At the DFT (r2SCAN) level, ScHf4TaGe4 (P4/m) shows a V/N of 18.4 Å³/atom.

At the hybrid DFT (HSE06) level, rhombohedral radium scandium tungsten oxide (Ra₂ScWO₆) (R3̄m, #166) shows a calculated energy band gap of 0.71 eV.